DFT results

Within r²SCAN ΔSCF on r²SCAN+rVV10 geometries, a surface Si atom (bonded to 3 Si, and to C of the adsorbate; 1.7 Å below the adsorbate-free surface's top heavy atom; one of 2 alike) beside reacted hexafluorobutadiene (turned into C4H4F6N2 (with H4N2 from the slab, on Si)) on (2×1)-reconstructed Si(100) surface with one Si–NH2 and one Si–H per dimer, all Si–NH2 on the same side of the row (coverage 0.85 per nm²) (remark: its lab check passed, but had no case like this; other products may be lower) is found to have a Si 2p3/2 binding energy (referenced to the vacuum level of the adsorbate-free surface, calibrated to one measured line) of 103.71 eV, a Si 2p3/2 binding energy shift relative to the substrate peak of 0.46 eV, a Si 2p3/2 XPS shift due to initial-state effects, measured from the substrate's own peak of 0.35 eV and a final-state relaxation term in BE(Si 2p3/2) − BE(substrate Si 2p3/2) of 0.11 eV.
A Zn atom (bonded to 5 O; to 4 O without the defect; 2.57 Å from the defect) at an O vacancy holding two H (charge +2; as one H on metal and a hydroxyl; the missing O was bonded to 2 In and 2 Zn; nearest metals Zn at 1.9 Å, Zn at 1.9 Å, In at 2.6 Å, In at 2.9 Å and Zn at 3.3 Å) in a-In-Zn-O (cation ratio In:Zn = 1:5) was studied in LAK on r²SCAN geometries (remark: such values missed their lab check; a learned potential made the glass), where its ⁶⁷Zn quadrupole coupling constant (C_Q) equals 17.7 MHz.
a regular Hf-O bond near the interface of monoclinic HfO2(001) on amorphous SiO2 (0.1 Å into the monoclinic HfO2 from interface 2, total charge 0, reaction: among the atoms of Hf-O + H2, a step that breaks Si-O and H-H and forms Si-H, Si-O and O-H) was studied in HISS + transition-state theory with a kT/h prefactor (remark: one path at one site in one model; a more direct path may be much lower; not checked against measurements), where its log10 of the forward rate constant (s⁻¹) from the ZPE-corrected barrier at 125 °C equals -17.5, its log10 of the forward rate constant (s⁻¹) from the ZPE-corrected barrier at 400 °C equals -4.8, its log10 of the ZPE-corrected reverse rate constant in s⁻¹ at 125 °C equals 2.4 and its log10 of the ZPE-corrected reverse rate constant in s⁻¹ at 400 °C equals 6.9.
A Zn atom (bonded to 4 O; 3.78 Å from the defect) at interstitial H (charge -1; as H on metal; nearest metals Zn at 1.6 Å, Zn at 1.8 Å, Ga at 3.1 Å, Ga at 3.2 Å and Zn at 3.3 Å) in a-Ga-Zn-O (cation ratio Ga:Zn = 1:1) was studied in LAK on r²SCAN geometries (remark: such values missed their lab check; a learned potential made the glass; usually not the lowest form at this charge), where its ⁶⁷Zn quadrupole coupling constant (C_Q) equals -9.8 MHz.